Calculated properties

r²SCAN run on monoclinic zirconium dioxide, Zr-site Si next to Zr-site Sc (remark: some electrons of Sc_Zr–Si_Zr(-3) may be the host's own; some electrons of Si_Zr(-2) may be the host's own) finished: binding energy (positive if they attract) (Sc_Zr(-1) + Si_Zr(-2) → Sc_Zr–Si_Zr(-3)) = -0.09 eV
r²SCAN with HSE06 band edges run on trigonal dysprosia (Dy2O3) (P-3m1, no. 164), Dy-site Fe finished: zero phonon line (electron capture at charge 0) = 2.99 eV, relaxation energy (electron capture at charge 0) = 1.38 eV, mean phonon energy (electron capture at charge 0) = 49 meV, lower bound on the Huang Rhys factor (electron capture at charge 0) = 28.1, classical barrier to nonradiative capture (electron capture at charge 0) = 0.47 eV, emission peak if radiative (electron capture at charge 0) = 1.61 eV
HSE run on monoclinic gallium(III) sulfide (Cc, no. 9), Ga self-interstitial (remark: further charges may be stable) finished: transition level above valence band (+3/+1) = 1.45 eV, transition level below conduction band (+3/+1) = 1.50 eV, transition level above valence band (+1/-1) = 2.40 eV, transition level below conduction band (+1/-1) = 0.55 eV
r²SCAN run on α-Gd2NCl3 (100) surface, outermost layer Cl, subsurface Gd, from the bulk band edges finished: ionization potential = 7.00 eV